At the transition-state theory on rev-vdW-DF2//r2SCAN+rVV10 level, the reaction [C8H17S]* + MoO2Cl2 → Cl* + [C8H17S]MoO2Cl at a full inhibitor layer of 1-octanethiol (bound by OctSH + OH* → C8H17S* + H2O; 4.5 per nm²) on amorphous Al₂O₃ film surface with an areal OH density of 7.2/nm² (lateral cell area 1.11 nm², under 10 Pa of gas) (remark: not checked against measurements; from a constrained structure, not a true saddle; one patch of a glass that a learned potential made; the slab has a lower form; the top may be a constrained point on the way into the layer; with estimated vibrations) shows a Arrhenius activation energy of the reaction from the adsorbed state (400 °C) of 0.38 eV, a log10 of the rate constant of the reaction from the adsorbed state in s⁻¹ (400 °C) of 9.3, a log10 of the reverse rate constant in s⁻¹ (400 °C) of 7.1 and a log10 of the reaction probability per collision (400 °C) of -5.8.

At the r2SCAN+rVV10 level, OH adsorbed on fluorinated anatase TiO2(101), with 5.2 terminal F and 5.2 bridging F per nm² (coverage 0.86 per nm², intact) shows a shortest bond from adsorbate O to surface Ti of 2.11 Å and a largest change in O-H bond length on adsorption of 0.004 Å.

According to r2SCAN with spin–orbit coupling + Boltzmann transport with a constant mean free path, Pt3Al (I4/mcm) (r2SCAN structure) (remark: the same calculation in r2SCAN missed its lab check; the lattice has imaginary phonons at 295 K in one or more functionals; the mean Hall coefficient's sign depends on the scattering that is assumed) has an ordinary weak-field Hall coefficient at 295 K (negative if electron-like) (field along a) of -1.02 ×10⁻¹⁰ m³/C, an ordinary weak-field Hall coefficient at 295 K (negative if electron-like) (field along c) of 0.997 ×10⁻¹⁰ m³/C and an ordinary weak-field Hall coefficient at 295 K (negative if electron-like) (averaged over directions) of -0.345 ×10⁻¹⁰ m³/C.

At the r2SCAN with spin–orbit coupling + Boltzmann transport with a constant mean free path level, La₃ZrSb₅ (P6₃/mcm) (DFT-r2SCAN optimised crystal structure) (remark: not checked against measurements; without dispersion, so weakly bound layers or chains may lie too far apart) shows a transverse orbital magnetoresistance Δρ/ρ (averaged over three axes, with field times mean free path at 100 T nm) of 1.6 %, a transverse orbital magnetoresistance Δρ/ρ (averaged over three axes, with field times mean free path at 1000 T nm) of 33 %, a longitudinal orbital magnetoresistance Δρ/ρ (averaged over three axes, with field times mean free path at 100 T nm) of 0.85 % and a longitudinal orbital magnetoresistance Δρ/ρ (averaged over three axes, with field times mean free path at 1000 T nm) of 13 %.